vdW-DF3-opt1 run on VCr5 in Cmmm, (010) surface, 18.0 Å film finished: work function = 5.00 eV
PBEsol run on Rh5Fe4Mg(110) surface in #123, 8.4 Å film finished: work function = 4.80 eV
MS-PBEl run on AgP2F12, two-dimensional crystal finished: work function = 9.46 eV
PBEsol run on Ti2Mo5 in R-3m, (0001) surface, 12.7 Å film finished: work function = 4.03 eV